Calculated properties

Calculations on a surface Ti atom (bonded to 5 N, and to N of the adsorbate; 0.2 Å above the adsorbate-free surface's top heavy atom) beside the adsorbed product of the step NH3 → NH2* + H* (NH3 dissociates at a bond to H) on bare TiN(100) (coverage 0.86 per nm²) with r2SCAN on r2SCAN+rVV10 geometries (remark: the program warned about the relaxation's electronic state; the product may have lower forms) yield a Ti Bader charge (ground state) of 2.00 e and a final-state Bader charge of Ti, including the core-hole charge of 1.63 e. With r2SCAN on r2SCAN+rVV10 geometries, we obtain for a surface Ti atom (bonded to 3 O, and to N of the adsorbate; 0.9 Å above the adsorbate-free surface's top heavy atom) beside the adsorbed product of the step Hf(NMe2)3* → Hf(NMe2)2* + NMe2* (earlier: Hf(NMe2)4 dissociates at its bond to NMe2) on clean anatase TiO2(101) (areal coverage of 0.86 per square nanometer) (remark: the product may have lower forms) a Ti Bader charge (ground state) of 2.14 e.